Calculated properties

When gaseous SiMe(OH)3 is calculated with PBE0-D3(BJ), the dipole moment is 1.40 D, the HOMO eigenvalue is -8.76 eV, the computed E_LUMO − E_HOMO is 8.32 eV, the zero-point correction is 210.2 kJ/mol, the S°(298 K) is 358 J/(mol K) and the harmonic IR peak position of the most intense band is 976 cm-1.
When a (102) slab of tantalum trialuminide [I4/mmm] (axes: 3.8 × 3.8 × 8.6 Å) is calculated with rev-vdW-DF2 (remark: not checked against measurements), the specific surface energy is 2.3 J/m^2.
When the CH3CH2C(O)CHCHCCHCH* + O* → CH3CH2C(O)CCHCCHCH* + OH* step on the (110) surface of Mo is calculated with optB88-vdW//rev-vdW-DF2 (remark: the same calculation in rev-vdW-DF2 missed its lab check), the activation energy Ea (reference: reactants adsorbed separately) is 1.47 eV.
We ran scalar-relativistic PBE0 on an isolated pair of neutral Cr and Pt atoms (lowest electronic state found, head-on collision, by centre-of-mass energy) (remark: not checked against measurements) and found that its turning-point distance for a collision energy of 300 eV is 0.857 angstrom, its turning-point distance for a collision energy of 1000 eV is 0.643 angstrom and its turning-point distance for a collision energy of 3000 eV is 0.4631 angstrom.
When Na on Zn's site in wurtzite ZnO [P63mc] (charge -1, no free-carrier scattering, 1e20 defects/cm³) is calculated with PBEsol (partly with r2SCAN force constants) + T-matrix and Boltzmann transport (remark: the same calculation in r2SCAN missed its lab check on dopants that give free carriers; the defect's scattering is probably a little low; the longest shear waves are probably too slow), the mode-averaged phonon-defect scattering rate at 0.5 THz with only the interatomic force constants (IFCs) perturbed is 0.032 ns⁻¹ and the mode-averaged phonon-defect scattering rate at 1 THz with only the interatomic force constants (IFCs) perturbed is 0.41 ns⁻¹.
When aqueous [Sn(NH3)(OH)4(H2O)] (octahedral, singlet) is calculated with ωB97M-V/SMD//B3LYP-D4 with 12 explicit outer waters, the net IAO charge on the outer-sphere waters is -0.19 e.
We ran LDA on wurtzite GaN with Li on 12.5% of the cation sites and Hf on 25% of the cation sites (stress-free, one quasi-random Ga30Hf12Li6N48 cell, single domain) (remark: the same calculation in r2SCAN+rVV10 missed its lab check) and found that its piezoelectric tensor component d33 is 30.6 pm/V, its piezoelectric tensor component d31 is -10.4 pm/V, its piezoelectric tensor component d15 is -2.9 pm/V and its substrate-clamped piezoelectric response d33,f along c is 17.05 pm/V.
We ran r2SCAN+rVV10 on polar orthorhombic (Pca21) HfO2 with La on 6.25% of the cation sites and compensating vacancies on 1.56% of the O sites ((001) film, -2% biaxial strain, one Hf30La2O63 SQS) (remark: not checked against measurements) and found that its a-axis lattice constant is 5.158 angstrom, its b-axis lattice parameter is 4.943 angstrom and its unit-cell parameter c is 5.160 angstrom.
When Sn-doped rutile TiO2 (1 Sn replacing Ti in 8 formula units) ((110) film clamped to the lattice of RuO2, space group C2/m, the ideal rutile cell's axes a ≤ b, single domain at 0 K and fixed strain) is calculated with LDA (remark: the same calculation in r2SCAN+rVV10 missed its lab check; functionals disagree on whether it's polar; undoped rutile TiO2 comes out much too soft), the out-of-plane dielectric constant between fields of ±1 MV/cm is 302, the induced OOP polarization at a bias field of 1 MV/cm is 26.67 μC/cm2 and the dielectric energy storage density under a field of 1 MV/cm perpendicular to the film is 9.30 J/cm³.
We ran scalar-relativistic Hartree-Fock on an isolated pair of neutral Cu and Kr atoms (lowest electronic state found, head-on collision, by centre-of-mass energy) (remark: not checked against measurements) and found that its turning-point distance for a collision energy of 1000 eV is 0.588 angstrom and its turning-point distance for a collision energy of 3000 eV is 0.4089 angstrom.
We ran ωB97M-V/C-PCM//B3LYP-D4 on the aqueous oxidation of the Si-Si bond of SiH(GeH3)(SiH3)-SiH3 (a cluster model of SiGe) by HO2⁻ (3 further explicit waters, etchant at 1 mol/L, multistep oxidation) (remark: this method missed its lab check; the change with temperature is unreliable) and found that its log₁₀(k_TST/s⁻¹) per bond (80 °C, [etchant] = 1 M) is 5.5.
When Al0.83Sc0.17N in the flat-layer P6_3/mmc-type hexagonal structure (planarity imposed), 16.7% of cation sites occupied by Y (fully relaxed, single Al32Sc8Y8N48 SQS) is calculated with PBEsol (remark: not checked against measurements), the E − Ewz is 109.4 meV per formula unit.
When the H–Zr complex (H(i)–Zr(Si)) in quartz (silicon dioxide) [P3_221] (charge +1, C1 symmetry, local vibrational mode: the only one, mainly a stretch of O-H) is calculated with RPBE at r2SCAN's lattice (remark: rough, as the stretch pulls hard on its neighbours), the ν_harm is 3252 cm-1.
When a Zn atom (bonded to 4 O; 2.86 Å from the defect) at an O vacancy (charge 0; the missing O was bonded to 1 In, 1 Ga and 2 Zn; nearest metals Ga at 1.7 Å, In at 1.9 Å, Zn at 2.4 Å, Zn at 2.9 Å and Zn at 2.9 Å) in amorphous multicomponent oxide with In, Ga and Zn cations in a mole ratio of 3:1:2 is calculated with r2SCAN (remark: not checked against measurements; a learned potential made the glass; includes a lasting rearrangement of the glass; with the core hole its sign may differ), the Zn 1s binding energy shift in the initial-state approximation, relative to the Zn mean in the pristine film is 0.34 eV and the initial-state chemical shift of the Zn 1s XPS binding energy from the same atom's defect-free value is 0.40 eV.
When gaseous IrMeF3 (name: trifluoro(methyl)iridium) is calculated with B2GP-PLYP-D3(BJ)//ωB97X-D3(BJ) (remark: not checked against measurements; a ground state's spin is unsure; spin-contaminated), the first vertical ionization energy is 11.14 eV.
When Rh(acac)(CO)2 adsorbed on Rh(111) precovered with 23.5 B per nm² (1.57 nm² cell, acac: acetylacetonate) is calculated with r2SCAN+rVV10//rev-vdW-DF2 (remark: the same calculation in rev-vdW-DF2 missed its lab check on clean surfaces; the surface itself rearranges; the layer has a lower arrangement that the search missed; the search may have missed a lower arrangement of the layer; the slab's lower magnetic state isn't used), the adsorption energy E_ads (negative = bound) is -4.03 eV and the change in adsorption energy relative to the clean surface (positive = weaker binding) is -0.08 eV.